With DFT (r2SCAN), we obtain for InAl4AsSb4 [R3m] (+1.5% uniaxial strain along [11-20]) a strain energy Es of 1.635 meV/atom and a σ_uniaxial (tensile > 0) of 1.186 GPa.
Calculations on the vanadium gold aluminum carbide V4AuAlC2 [P-6m2] with DFT (r2SCAN) yield a density of electronic states g(E) within roughly 0.2 eV on either side of the Fermi level of 0.496 states/eV per atom.
Calculations on the cadmium tin zinc telluride CdSnZn2Te4 [I-4] (uniaxially strained by +1.5% along [001], zero transverse strain) with r²SCAN+D3(BJ)-ATM yield a calculated band-gap energy of 0.60 eV.
Calculations on RuCu3 [P-6m2] with MACE-MPA-0 (machine-learned potential) yield a bulk modulus of 159 GPa.